Computed values

## Ca2RhIr3As4 (space group P-4m2)
DFT-r2SCAN results
colour CIELAB (L*): 75
colour CIELAB (a*): 3
colour CIELAB (b*): 9
colour CIELAB (C*): 9